{"compound": "CuAl2 in contact with Si (111)", "method": "r2SCAN", "interfacial energy [J/m2]": 0.91}
{"compound": "TiN (001)–Mo-ended Mo3Si (001) (A15 structure) interface", "method": "r2SCAN+rVV10", "ideal work of separation (W_sep) [J/m2]": 2.32, "adhesion work (no more than twice the surface energy of the metal) [J/m2]": 2.32, "Young's contact angle [deg]": 72, "interface distance d_int [Å]": 1.79}
{"compound": "I-42m Cu2HgSiTe4 (110)/Pn-3m Cu2O (110) junction", "method": "r2SCAN+rVV10 with HSE06 band edges", "valence band step from Cu2O to Cu2HgSiTe4 [eV]": 0.66, "conduction band step from Cu2O to Cu2HgSiTe4 [eV]": -0.60}
{"compound": "Pn-3m SiC2N4 (111) with a Pm-3m TiIr3 (111) overlayer", "method": "r2SCAN+rVV10", "shortest nearest-neighbour distance across the interface [Å]": 2.11}
{"compound": "AlAs1−xSbx (x = 0.9375)/GaAs1−xSbx (x = 0.6875) interface on InAs(001)", "method": "HSE06+SOC", "conduction band step from AlAs0.0625Sb0.9375 to GaAs0.3125Sb0.6875 [eV]": -0.717, "valence band step from GaAs0.3125Sb0.6875 to AlAs0.0625Sb0.9375 [eV]": -0.395, "theoretical bandgap of AlAs0.0625Sb0.9375 [eV]": 1.465, "theoretical bandgap of GaAs0.3125Sb0.6875 [eV]": 0.353}
{"compound": "I-42d ZnSiAs2(100) on F-43m ZnS(100), fit 2", "method": "r2SCAN+rVV10 with dielectric-dependent hybrid r2SCAN band edges", "remark": "not checked against measurements", "valence band step from ZnS to ZnSiAs2 [eV]": 1.44, "conduction band step from ZnS to ZnSiAs2 [eV]": -0.74}
{"compound": "SrxPb1−xSnO3 (x = 0.5)/BaHfxGe1−xO3 (x = 0.25) interface on KTaO3(001)", "method": "a dielectric-dependent hybrid+SOC", "valence band step from BaHf0.25Ge0.75O3 to Sr0.5Pb0.5SnO3 [eV]": 0.651, "theoretical bandgap of Sr0.5Pb0.5SnO3 [eV]": 3.373, "theoretical bandgap of BaHf0.25Ge0.75O3 [eV]": 3.569}
{"compound": "Rh2Ge in contact with AlP (001)", "method": "r2SCAN", "interfacial energy [J/m2]": 0.68}
{"compound": "Fm-3m TaN (100) with a Pm-3m SrMg (100) overlayer", "method": "r2SCAN+rVV10", "separation work [J/m2]": 1.70, "shortest nearest-neighbour distance across the interface [Å]": 2.07, "work function difference (SrMg minus TaN) [eV]": 0.28}
{"compound": "Fm-3m AgBr (100) with an Im-3 IrP3 (100) overlayer", "method": "r2SCAN+rVV10", "separation work [J/m2]": 0.68, "shortest nearest-neighbour distance across the interface [Å]": 2.39, "interface dipole Δ [eV]": -0.18}
{"compound": "Pb(111) on MgTiO3(0001) (ilmenite structure)", "method": "r2SCAN+rVV10 with HSE06 band edges", "barrier height Φ_Bn [eV]": 1.43}
{"compound": "amorphous HfO2 covered by crystalline MoTi, with 2 O/nm² at the interface", "method": "r2SCAN with HSE06 band edges", "remark": "a learned potential made the glass; doubtful", "barrier height Φ_Bp [eV]": 4.139}
{"compound": "I4/mcm BaTe2 (112)/R3m BaTiO3 (11-20) junction", "method": "r2SCAN+rVV10 with HSE06 band edges", "valence band step from BaTiO3 to BaTe2 [eV]": 3.03, "conduction band step from BaTiO3 to BaTe2 [eV]": 0.44}
{"compound": "CrP2 in contact with 6H-SiC (0001)", "method": "r2SCAN", "interfacial energy [J/m2]": 1.86}
{"compound": "Fm-3m Pt (100) with a P42/mnm IrO2 (110) overlayer", "method": "r2SCAN+rVV10", "separation work [J/m2]": 2.40, "shortest nearest-neighbour distance across the interface [Å]": 1.99, "work function difference (IrO2 minus Pt) [eV]": 0.19}
{"compound": "amorphous Al2O3 covered by Ru3Hf", "method": "r2SCAN", "remark": "a learned potential made the glass; this method failed a lab check: effective work function on HfO₂", "gate electrode EWF [eV]": 4.368}
{"compound": "I4/mmm NbGa3(001) on C2/c Bi2Ti4O11(100)", "method": "r2SCAN+rVV10", "shortest nearest-neighbour distance across the interface [Å]": 2.18, "interface dipole Δ [eV]": 0.54}
{"compound": "Pnma Ca2Si(001) on R-3m Ba2NF(10-11)", "method": "r2SCAN+rVV10", "separation work [J/m2]": 1.00, "shortest nearest-neighbour distance across the interface [Å]": 2.21, "interface dipole Δ [eV]": 1.89}
{"compound": "Ni (001)–BaO-ended BaZrO3 (001) (cubic perovskite structure) interface", "method": "r2SCAN+rVV10", "interface distance d_int [Å]": 2.36}
{"compound": "F-43m GaSb (111)A/P63/mmc WS2 (0001) junction", "method": "r2SCAN+rVV10 with HSE06 band edges", "valence band step from WS2 to GaSb [eV]": 1.09, "conduction band step from WS2 to GaSb [eV]": 0.20}
{"compound": "I41/amd CaCrO4 (101)/Pa-3 PtAs2 (110) junction", "method": "r2SCAN+rVV10 with HSE06 band edges", "valence band step from PtAs2 to CaCrO4 [eV]": -2.81}
{"compound": "P21/m TaSe3 (001) with a R-3m PdCoO2 (01-12) overlayer", "method": "r2SCAN+rVV10", "separation work [J/m2]": 0.67, "shortest nearest-neighbour distance across the interface [Å]": 2.47, "work function difference (PdCoO2 minus TaSe3) [eV]": -0.58}
{"compound": "I4/mmm WSi2 (001) with a P21/c La2SiO5 (100) overlayer", "method": "r2SCAN+rVV10", "remark": "an idealized interface; this method failed its lab check", "inverse interfacial capacitance density including ionic relaxation [m²/F]": 0.3, "interface contribution to EOT (relaxed ions) [Å]": 0.1}
{"compound": "Pd3B on ZnO(0001)", "method": "r2SCAN with HSE06 band edges", "remark": "this method failed its lab check", "barrier height Φ_Bn [eV]": 0.11, "barrier height Φ_Bp [eV]": 2.39}